DFT results

NbWS4 (Pm, No. 6), freestanding sheet, 1 monolayer
functional: PW91
electron work function: 5.94 eV

AlBAs2(110) surface (C2/m, No. 12), film 3.5 angstroms in thickness
functional: LDA
CBM depth below vacuum: 4.84 eV

AlSb (aluminum antimonide) (F-43m, No. 216)
functional: rev-vdW-DF2
calculated band-gap energy: 1.15 eV
measured: band gap 1.6 eV (300 K)

AgInBi(100) surface (Imm2, No. 44), film 4.8 angstroms in thickness
functional: GGA-PBEsol
mean density of states in a window of roughly ±0.2 eV centred on E_F: 0.319 states/eV per atom

ordered Sc0.5Ga0.5N(010) surface (Pmmn, No. 59), film 9.0 angstroms in thickness
functional: HSE
calculated band-gap energy: 2.84 eV

Sb4SSe2Te3 (Cm, No. 8)
functional: HSEsol
remark: doubtful: the step to a band edge, which was taken from another method's bands, may not hold here
calculated band-gap energy: 0.28 eV

ordered Ga0.75Al0.25As(010) surface (Cm, No. 8), film 4.1 angstroms in thickness
functional: SCAN
valence band maximum below the vacuum level: 5.80 eV

GaAl5Sb6 (P3m1), neutral Al-on-Sb antisite (site 1 of 6), 48-atom cell, from the pure elements
functional: LDA
remark: doubtful
energy of formation: 2.24 eV

Lu2Se3 (lutetium(III) selenide) (Immm, No. 71)
functional: PBE0@PBE
calculated smallest direct gap: 3.407 eV

Al5Ga3B2As10 (R3m, No. 160)
functional: HSEsol
calculated band-gap energy: 0.70 eV

HfTaC2 (P4/mmm, No. 123)
functional: GGA-PBEsol
a-axis length: 3.196 Å
cell parameter along the c axis: 4.508 Å

FeNiB2(100) surface (Pmn21, No. 31), film 9.2 angstroms in thickness
functional: GGA-PBE
remark: doubtful
electron work function: 5.08 eV

VTaC2(11-20) surface (R-3m, No. 166), film 9.2 angstroms in thickness
functional: r²SCAN
remark: doubtful: it includes the strain energy of another functional's geometry
specific surface energy: 3.33 J m-2

SnPtSe4 (P21/m, No. 11), freestanding sheet, 2-layer
functional: HSE06@PBE
CBM depth below vacuum: 4.55 eV

SnSi3 (R3m)
functional: GGA-PBE
formation energy per atom: 0.14 eV atom⁻¹

wurtzite GaAs (P63mc), (11-20) surface, 10.0 Å film
functional: HSE06@PBE
calculated smallest direct gap: 1.920 eV
measured: bulk GaAs (F-43m): band gap 1.4 eV (300 K)

CoPt2NiAl4 (Amm2, No. 38), +1.5% biaxial strain in the (001) plane, indexed on the ordered cell
functional: GGA-PBE
mean density of states in a window of roughly ±0.4 eV centred on E_F: 0.492 states/eV per atom

NbC (niobium monocarbide) (F-43m, No. 216)
functional: rev-vdW-DF2
mean density of states in a window of roughly ±0.2 eV centred on E_F: 0.505 states/eV per atom
average Fermi velocity: 5.292 10⁵ m/s

Sn4S5Se2Te (Cm)
functional: r²SCAN
remark: doubtful: it includes the strain energy of another functional's geometry
formation energy per atom: -0.41 eV atom⁻¹

rock-salt lead selenide
functional: r2SCAN+rVV10
maximum phonon frequency at Γ (simulation cell): 88.58 cm⁻¹

HfZrO4 (P21/m), (010) surface, 3.6 Å film
functional: LDA
remark: doubtful: it includes the strain energy of another functional's geometry
specific surface energy: 1.41 J m-2

ordered Rb2S0.5Te0.5 (R-3m, No. 166), neutral S vacancy, 24-atom supercell, referenced to the pure elements
functional: GGA-PBEsol
remark: doubtful: it includes the strain energy of another functional's geometry
energy of formation: 3.51 eV

NbSTe (R3m), sheet, 1 layer
functional: rSCAN
mean density of states in a window of roughly ±0.2 eV centred on E_F: 1.095 states/eV per atom

CoNiSi4(100) surface (C2/m, No. 12), film 6.2 angstroms in thickness
functional: MACE-MPA-0 (machine-learned potential)
specific surface energy: 1.31 J m-2

Cd2Ti3O8 (R-3m, No. 166)
functional: r²SCAN
electron effective mass: 0.54 m₀

InAlO3 (P63/mmc, No. 194)
functional: HSE
calculated widest DOS gap near the Fermi level E_F: 4.098 eV
calculated E_gap (HOMO-LUMO): 4.098 eV

FeCoB2(100) surface (I-4m2, No. 119), film 7.3 angstroms in thickness
functional: r²SCAN
total magnetic moment per atom: 0.58 μB per atom

Al4N3P (P-43m, No. 215), neutral interstitial H atom, 64-site supercell
functional: r²SCAN
greatest distance moved by any host atom: 0.845 Å

ordered Ge0.5Si0.5O2 (Pmn21, No. 31)
functional: HSE06@PBE
calculated band-gap energy: 4.72 eV

SnSi5C6 (P3m1, No. 156), P replacing C (site 6 of 6), dopant: P, 5.56%
functional: HSE
calculated widest DOS gap near the Fermi level E_F: 1.307 eV
calculated E_gap (HOMO-LUMO): 0.000 eV
total magnetic moment per cell: 0.997 μB
highest spin magnetic moment among all atomic sites: 0.034 μB

ordered W0.5Mo0.5Si2 (Cmme, No. 67), Ge replacing Si (next to 1 Mo, 5 Si and 4 W), dopant: Ge, 4.17%
functional: GGA-PBEsol
mean density of states in a window of roughly ±0.4 eV centred on E_F: 0.127 states/eV per atom

ZnCd3O4 (Pm-3m)
functional: GGA-PBE
remark: doubtful: the cell and its end members may not have kept one structure
CdO–ZnO mixing energy (Fm-3m endmembers as reference): 67.51 meV per atom